Within N12-SX, In₂Se (indium(I) selenide) (space group P3̄m1) is found to have a DOS near E_F (about ±0.2 eV) of 0.249 states/eV per atom.